DFT results

Formula; Symmetry; System; Method; Remark; Result; experiment
HfSc₂PdCu₂Zn₃; Amm2, No. 38; (001) biaxial strain, ε = +1.5%; PET-OMat-S (machine-learned potential); -; "energy relative to the unstrained structure 3.256 meV per atom; average in-plane stress (tensile positive) 2.039 GPa"; -
Sc₅P₄Se; Immm, No. 71; -; PBEsol; -; density of states within about 0.2 eV of the Fermi energy 0.181 states/eV per atom; -
lanthanum dicarbide; C2/m, No. 12; in the unit cell of YC₂; HSE06; -; computed energy band gap 0.00 eV; unstrained LaC2 (phase not stated): band gap 0 eV (a metal, no gap)
NiRuCu₃; Imm2, No. 44; -; PBEsol; -; density of states within about 0.2 eV of the Fermi energy 0.920 states/eV per atom; -
TiPtTe4; P2/m; at 1.5 GPa; LDA (VWN); -; density of states within about 0.2 eV of the Fermi energy 0.651 states/eV per atom; -
HfFe₂In; P4/mmm, No. 123; in the unit cell of TiFe₂In; r2SCAN; doubtful: it relaxed to a cell whose proportions differ from the given one's by over 8%; "density of states within about 0.2 eV of the Fermi energy 0.833 states/eV per atom; mean magnitude of the group velocity on the Fermi surface 2.919 10⁵ m/s; spin polarization near EF -20.88 %; largest atomic spin magnetic moment 2.364 Bohr magnetons; orbital magnetic moment μL of the most magnetic species 0.094 Bohr magnetons"; -
Pb₅CdSn₂S₈; Cm, No. 8; in the unit cell of Pb₅CdSn₂Se₈; HSE06; -; computed energy band gap 1.66 eV; -
Al₃NAs₂; P3m1, No. 156; -; r2SCAN; -; "ρ 3.697 g/cc; mean nearest-neighbour distance 2.175 angstrom; lattice parameter a 3.715 angstrom; cell length c 18.40 angstrom; average distance from the Al site to its first coordination shell 2.267 angstrom"; -
ordered SnS₀.₂₅Se₀.₇₅; C2/m, No. 12; uniaxial [001] strain of -2.4%; SCAN; -; "energy relative to the unstrained structure 3.047 meV per atom; uniaxial stress (tension positive) -1.417 GPa"; -
AuZn₅; F4̄3m, No. 216; -; PET-MAD-S 1.6 (machine-learned potential); -; lowest q = 0 optical phonon frequency ν_opt (minus sign if imaginary) -50.76 cm⁻¹; -
Co3Cu; P-6m2; -; LDA; -; "density of states within about 0.2 eV of the Fermi energy 0.998 states/eV per atom; mean magnitude of the group velocity on the Fermi surface 2.733 10⁵ m/s; spin polarization near EF -60.56 %; largest atomic spin magnetic moment 1.555 Bohr magnetons"; -
ordered MnAl₀.₅In₀.₅; P4/mmm, No. 123; -; PBEsol; -; formation enthalpy 0.12 eV/atom; -